First-principles data

- 1T-hafnium(IV) telluride, (0001) surface, slab: large: r2SCAN E_ad of H using r²SCAN 1.11 eV, r²SCAN adsorption energy of OOH 4.80 eV, E_ads(H) − E_ads(OOH) (r²SCAN) -3.69 eV
- half-Heusler titanium cobalt antimonide, slab: large: r2SCAN (remark: −0.90 eV on another face) E_ad of H using r²SCAN -1.14 eV
- hexagonal Cu2Ni3Sc in P6_3mc, (0001) surface, slab: large: r2SCAN E_ad of H using r²SCAN -0.94 eV, E_ad of N using r²SCAN -1.00 eV, r2SCAN-calculated ΔΔE_ads(H − N) 0.05 eV
- tetragonal Hg4Ti2Hf in I4mm, (001) surface, slab: large: r2SCAN E_ad of H using r²SCAN 0.31 eV, r²SCAN adsorption energy of OH 0.29 eV, E_ads(H) − E_ads(OH) (r²SCAN) 0.02 eV